{"compound": "triclinic Pt4 S1 Se5 Te2", "space_group": "P1", "system": "Se_Pt⁰ (site 4 of 4), calculated in a cell of 24 atoms", "method": "rVV10", "average DOS within approximately ±0.4 eV of the Fermi level [states/eV per atom]": 0.327}